DFT results

Crystal & Symmetry & Functional & Remark & Alloy formation enthalpy from the I4/mmm parent compounds LaNi2As2 and LaPd2As2 [meV/atom] \\
\hline
La2NiPd3As4 & C222 & optB88-vdW & doubtful: it includes the strain energy of another functional's geometry & 13.09 \\
La2Ni3PdAs4 & C222 & HISS+SOC & doubtful: the cell and its end members may not have kept one structure & 17.25 \\